First-principles data

With DFT (r2SCAN), we obtain for Mn$_6$N in P$\bar{3}$1m (+0.8% (0001) biaxial strain) a density of states N(E) averaged over approximately E$_F$ ± 0.2 eV of 1.025 states/eV per atom, an E(ε) − E(0) of 2.075 meV/atom and a mean biaxial stress (tension positive) of 4.082 GPa. With DFT (r2SCAN), we obtain for MgCo$_3$Al$_2$ in P4/mmm a calculated E$_g$ of 0.0 eV. Calculations on romarchite (SnO) (ε_[110] = -2%, uniaxial) with HSE06+D3(BJ) yield a wavenumber of the lowest-lying optical phonon at the Brillouin zone centre (negative if imaginary) of 120.5 cm^-1. With HSE06+D3(BJ), we obtain for Ga₂Al₂TeSSe₄ in Pm a V/N of 22 Å³ per atom. Calculations on Ti$_2$TaAl$_5$ in Pmm2 with hybrid DFT (HSE06) yield a bulk elastic modulus of 129 GPa. With DFT (r2SCAN), we obtain for LaY2In in P4/mmm a V/N of 31 Å³ per atom. Calculations on InAl$_4$Sb$_5$ in Cm with PET-OMat-S+D3(BJ) (machine-learned potential) yield a G$_H$ of 25.52 GPa, a Young's modulus (Voigt–Reuss–Hill average) of 65.66 GPa, a ν$_H$ of 0.286, an estimated Vickers hardness (empirical correlation) of 3.854 GPa, an aggregate compressional wave velocity V$_P$ of 4.317 km s⁻¹ and a S-wave velocity of the polycrystalline material of 2.362 km s⁻¹. Calculations on Ba$_3$Ag$_2$Cd$_2$As$_4$ in P$\bar{3}$m1 with MACE-MPA-0 (machine-learned potential) yield a ΔH$_f$ of -0.7 eV atom⁻¹. With DFT (r2SCAN), we obtain for SnGe$_2$Si$_5$ in I$\bar{4}$2m (remark: without LO-TO splitting) a maximum zone-center phonon frequency (no LO-TO splitting) of 483 cm^-1. With DFT-PBEsol, we obtain for CdB in R$\bar{3}$m (in the unit cell of MgB) a resistivity–mean free path product in the basal plane of 8.416 10⁻¹⁶ Ω m² and a c-axis resistivity–mean free path product of 11.11 10⁻¹⁶ Ω m². With r²SCAN+rVV10, we obtain for Sr2CuI6 in C2/m a mean distance d$_{avg}$ of the 6 nearest atoms from the Cu site of 2.886 Å. Calculations on PtCoO$_2$ in R$\bar{3}$m with SCAN yield a V/N of 10 Å³ per atom. Calculations on Na2BaP2 in I4/mmm with DFT-PBEsol yield a wavenumber of the lowest-lying optical phonon at the Brillouin zone centre (negative if imaginary) of 91.12 cm^-1. With HSE12, we obtain for rhombohedral Bi in R-3m (+1.6% biaxial strain in the (11-20) plane) a density of states N(E) averaged over approximately E$_F$ ± 0.2 eV of 0.043 states/eV per atom. Calculations on wurtzite GaAs (-3% (11$\bar{2}$0) biaxial strain) with DFT (LDA) yield a wavenumber of the lowest-lying optical phonon at the Brillouin zone centre (negative if imaginary) of 45.38 cm^-1. With hybrid DFT (HSE06), we obtain for Rb$_2$TlPO$_4$ in Imm2 a calculated minimum direct band gap of 5.202 eV.